OH-terminated amorphous HfO<sub>2</sub> (6.7 OH nm⁻²), C atom (bonded to 3 H and Si; one of 3 alike) of intact adsorbed SiMe3Cl, adsorbed at a surface density of 0.84 × 10¹⁴ per cm² / PBEsol ΔSCF on r²SCAN+rVV10 geometries (remark: its lab check passed, but had no case like this; one small patch, and a learned potential made the glass) / BE(C 1s) relative to E<sub>vac</sub> of the surface prior to adsorption (single-line experimental calibration) 289.18 eV
(2×2)-O_fcc/Ir(111) at θ_O = 0.25, C atom (bonded to H, 2 C and Zr; one of 5 alike) of intact adsorbed ZrCp(NMe2)3, adsorbed at a surface density of 0.98 × 10¹⁴ per cm² / r²SCAN ΔSCF on r²SCAN+rVV10 geometries (remark: its lab check passed, but had no case like this) / C 1s XPS peak position on a Fermi-referenced binding-energy scale calibrated with one measured line 284.42 eV
amorphous SiO<sub>2</sub> bearing 4.1 silicon-bound CH<sub>3</sub> groups per square nanometer, C atom (bonded to 3 H and C; C-C 1.50 Å) of intact adsorbed AlMe2(OiPr), adsorbed at a surface density of 0.69 × 10¹⁴ per cm² / r²SCAN ΔSCF on r²SCAN+rVV10 geometries (remark: its lab check passed, but had no case like this; one small patch, and a learned potential made the glass) / BE(C 1s) relative to E<sub>vac</sub> of the surface prior to adsorption (single-line experimental calibration) 289.44 eV
Ru(0001) surface with a 1/4 ML p(2×2) oxygen adlayer in hcp hollow sites, C atom (bonded to 3 H and C; one of 3 alike) of intact adsorbed tBuOH, adsorbed at a surface density of 0.99 × 10¹⁴ per cm² / r²SCAN ΔSCF on r²SCAN+rVV10 geometries (remark: its lab check passed, but had no case like this; the hole is probably overscreened in this small cell) / C 1s XPS peak position on a Fermi-referenced binding-energy scale calibrated with one measured line 284.81 eV
gaseous 1,3-diisopropyltriazene (Htriaz), C atom (bonded to H, N and 2 C; C-N 1.46 Å, C-C 1.52 to 1.53 Å), isolated molecule / HSE06 ΔSCF on r²SCAN+rVV10 geometries / C 1s ionization potential (IP, relative to vacuum, aligned to one experimental line) 291.74 eV / C 1s CLS relative to C coordinated to 4 H in an isolated CH<sub>4</sub> molecule 0.90 eV
β-Si<sub>3</sub>N<sub>4</sub> (0001) with surface densities of 6.0 nm⁻² for NH<sub>2</sub> and 6.0 nm⁻² for NH, C atom (in C6H16HfN2; bonded to 3 H and C; one of 2 alike) of the adsorbed product of the step N-H* + N-Hf(NEtMe)3* → (N)2Hf(NEtMe)2* + HNEtMe (earlier: Hf(NEtMe)4 binds at N-H and loses NEtMe as HNEtMe), adsorbed at a surface density of 0.67 × 10¹⁴ per cm² / r²SCAN ΔSCF on r²SCAN+rVV10 geometries (remark: its lab check passed, but had no case like this; the product may have lower forms) / BE(C 1s) relative to E<sub>vac</sub> of the surface prior to adsorption (single-line experimental calibration) 288.90 eV
hydroxylated α-Al<sub>2</sub>O<sub>3</sub>(0001) termination with 15.3 μ-OH/nm², C atom (bonded to 2 H, C and Ga; one of 3 alike) of intact adsorbed GaEt3, adsorbed at a surface density of 0.73 × 10¹⁴ per cm² / PBEsol ΔSCF on r²SCAN+rVV10 geometries (remark: its lab check passed, but had no case like this) / BE(C 1s) relative to E<sub>vac</sub> of the surface prior to adsorption (single-line experimental calibration) 288.03 eV
clean AlN(10-10) surface, C atom (in CH3; bonded to 3 H, and to Al of the surface) of reacted SiHMe3 (split into C2H7Si (on Al and N) and CH3 (on Al)), adsorbed at a surface density of 1.08 × 10¹⁴ per cm² / r²SCAN ΔSCF on r²SCAN+rVV10 geometries (remark: its lab check passed, but had no case like this; other products may be lower) / BE(C 1s) relative to E<sub>vac</sub> of the surface prior to adsorption (single-line experimental calibration) 287.97 eV
clean Cu(111) surface, C atom (bonded to H and 2 N) of intact adsorbed imidazole, adsorbed at a surface density of 1.14 × 10¹⁴ per cm² / RPBE ΔSCF on r²SCAN+rVV10 geometries (remark: its lab check passed, but had no case like this) / C 1s XPS peak position on a Fermi-referenced binding-energy scale calibrated with one measured line 286.35 eV
unpassivated germanium (100) in the p(2×2) tilted-dimer structure, C atom (in CH3; bonded to 3 H, and to Ge of the surface) of reacted AlMe2Cl (split into CH3AlCl (on Ge) and CH3 (on Ge)), adsorbed at a surface density of 0.78 × 10¹⁴ per cm² / PBEsol ΔSCF on r²SCAN+rVV10 geometries (remark: its lab check passed, but had no case like this; other products may be lower) / BE(C 1s) relative to E<sub>vac</sub> of the surface prior to adsorption (single-line experimental calibration) 288.43 eV
gaseous tetramethylsilane (SiMe4), C atom (bonded to 3 H and Si; one of 4 alike), isolated molecule / r²SCAN ΔSCF on r²SCAN+rVV10 geometries / C 1s ionization potential (IP, relative to vacuum, aligned to one experimental line) 289.74 eV / C 1s CLS relative to C coordinated to 4 H in an isolated CH<sub>4</sub> molecule -1.10 eV / initial-state contribution to the C 1s core-level shift relative to C bonded to 4 H in gas-phase CH<sub>4</sub> -0.25 eV / core-hole screening part of the C 1s CLS relative to C coordinated to 4 H in an isolated CH<sub>4</sub> molecule -0.85 eV
clean Pt(111) surface, C atom (in C10H9Ru; bonded to H, 2 C and Ru; one of 9 alike) of the adsorbed product of the step RuCp2 → C10H9Ru* + H* (RuCp2 dissociates at a C-H bond of a ring), adsorbed at a surface density of 0.94 × 10¹⁴ per cm² / r²SCAN ΔSCF on r²SCAN+rVV10 geometries (remark: its lab check passed, but had no case like this; the program warned about the relaxation's electronic state; the product may have lower forms; a charge-transfer final state, so the main line may lie higher) / C 1s XPS peak position on a Fermi-referenced binding-energy scale calibrated with one measured line 284.82 eV
Si(100)-(2×1) with one OH and one H coadsorbed on each dimer in a non-alternating arrangement along the row, C atom (bonded to H, 2 C and Mg; one of 10 alike) of intact adsorbed MgCp2, adsorbed at a surface density of 0.85 × 10¹⁴ per cm² / PBEsol ΔSCF on r²SCAN+rVV10 geometries (remark: its lab check passed, but had no case like this) / BE(C 1s) relative to E<sub>vac</sub> of the surface prior to adsorption (single-line experimental calibration) 288.32 eV
bare Al(111), C atom (in C8H10O2Ru; bonded to O and Ru; one of 2 alike) of the adsorbed product of the step Ru(dmbd)(CO)3 → Ru(dmbd)(CO)2* + CO* (dmbd = 2,3-dimethylbutadiene), coverage 0.91 per nm² / r²SCAN ΔSCF on r²SCAN+rVV10 geometries (remark: its lab check passed, but had no case like this; the product may have lower forms) / C 1s XPS peak position on a Fermi-referenced binding-energy scale calibrated with one measured line 286.64 eV
clean Mo(110) surface, C atom (bonded to 2 H, O and C) of intact adsorbed BuOH, adsorbed at a surface density of 0.89 × 10¹⁴ per cm² / RPBE ΔSCF on r²SCAN+rVV10 geometries (remark: its lab check passed, but had no case like this) / C 1s XPS peak position on a Fermi-referenced binding-energy scale calibrated with one measured line 286.71 eV
clean NiSi(010) slab (Miller indices referred to the Pnma cell with b shortest), C atom (bonded to 3 H and C) of intact adsorbed EtCOOH, adsorbed at a surface density of 0.89 × 10¹⁴ per cm² / PBEsol ΔSCF on r²SCAN+rVV10 geometries (remark: its lab check passed, but had no case like this; the thin slab distorts; the surface is metastable, as it has a lower form; at best metastable, as a reacted form is lower; a bond of the surface opens) / C 1s XPS peak position on a Fermi-referenced binding-energy scale calibrated with one measured line 284.39 eV
gaseous methylaluminium (AlMe), C atom (bonded to 3 H and Al), isolated molecule / PBEsol ΔSCF on r²SCAN+rVV10 geometries (remark: its lab check passed, but lacked some of these elements) / C 1s ionization potential (IP, relative to vacuum, aligned to one experimental line) 289.48 eV / C 1s CLS relative to C coordinated to 4 H in an isolated CH<sub>4</sub> molecule -1.36 eV
clean NiAl(110) surface, C atom (bonded to O and Co; one of 2 alike) of intact adsorbed Co(CO)3(NO), adsorbed at a surface density of 1.08 × 10¹⁴ per cm² / RPBE ΔSCF on r²SCAN+rVV10 geometries (remark: its lab check passed, but had no case like this) / C 1s XPS peak position on a Fermi-referenced binding-energy scale calibrated with one measured line 286.18 eV
gaseous trimethylaluminium dimer (Al2Me6), C atom (bonded to 3 H and Al; one of 4 alike), in the isolated-molecule limit / r²SCAN ΔSCF on r²SCAN+rVV10 geometries (remark: its lab check passed, but lacked some of these elements) / C 1s ionization potential (IP, relative to vacuum, aligned to one experimental line) 289.20 eV / C 1s CLS relative to C coordinated to 4 H in an isolated CH<sub>4</sub> molecule -1.64 eV / initial-state contribution to the C 1s core-level shift relative to C bonded to 4 H in gas-phase CH<sub>4</sub> -0.64 eV / core-hole screening part of the C 1s CLS relative to C coordinated to 4 H in an isolated CH<sub>4</sub> molecule -1.00 eV
bare C54-TiSi2(001), C atom (in C3H9Si; bonded to 3 H and Si, and to Ti of the surface) of reacted SiHMe3 (split into C3H9Si (on Si and Ti) and H (on Si and Ti)), coverage 0.64 per nm² / RPBE ΔSCF on r²SCAN+rVV10 geometries (remark: its lab check passed, but had no case like this; the thin slab distorts; the surface is metastable, as it has a lower form; other products may be lower) / C 1s XPS peak position on a Fermi-referenced binding-energy scale calibrated with one measured line 284.59 eV
clean RuAl(110) surface, C atom (bonded to O and Cr; one of 2 alike) of intact adsorbed Cr(CO)6, adsorbed at a surface density of 1.00 × 10¹⁴ per cm² / PBEsol ΔSCF on r²SCAN+rVV10 geometries (remark: its lab check passed, but had no case like this; at best metastable, as a reacted form is lower) / C 1s XPS peak position on a Fermi-referenced binding-energy scale calibrated with one measured line 285.70 eV
clean CoSi<sub>2</sub>(111) surface with Si–Co–Si trilayer termination, C atom (bonded to 3 F and C; 2.9 Å above the adsorbate-free surface's top heavy atom) of intact adsorbed hexafluoroacetylacetone (enol), adsorbed at a surface density of 0.91 × 10¹⁴ per cm² / r²SCAN ΔSCF on r²SCAN+rVV10 geometries (remark: its lab check passed, but had no case like this) / C 1s XPS peak position on a Fermi-referenced binding-energy scale calibrated with one measured line 291.21 eV
clean W(110) surface, C atom (in C4F3; bonded to F and 2 C, and to W of the surface) of reacted hexafluorobutadiene (split into 3 × F (on W) and C4F3 (on W)), adsorbed at a surface density of 0.88 × 10¹⁴ per cm² / PBEsol ΔSCF on r²SCAN+rVV10 geometries (remark: its lab check passed, but had no case like this; other products may be lower) / C 1s XPS peak position on a Fermi-referenced binding-energy scale calibrated with one measured line 286.30 eV
gaseous bis(1-dimethylamino-2-propoxo)nickel (Ni(dmap)2), C atom (bonded to H, O and 2 C; one of 2 alike), in the isolated-molecule limit / RPBE ΔSCF on r²SCAN+rVV10 geometries (remark: its lab check passed, but lacked some of these elements) / C 1s ionization potential (IP, relative to vacuum, aligned to one experimental line) 290.89 eV / C 1s CLS relative to C coordinated to 4 H in an isolated CH<sub>4</sub> molecule 0.05 eV